First-principles data

Ta2Nb2AsN3 (C2) was studied in LDA, where its N-site bond length averaged over the 6 nearest neighbours equals 2.298 Å.